First-principles data

formula  symmetry  system  theory  result  lab value
GaP  -  -  GW (G0W0@PBE)  theoretical smallest direct gap 2.581 eV  smallest direct gap 2.9 eV (0 K)
AlPb2NbO6  I4mm, #107  ordering with Amm2 symmetry, 100% of pairs unlike  rev-vdW-DF2  CBM effective mass 0.61 m_e  -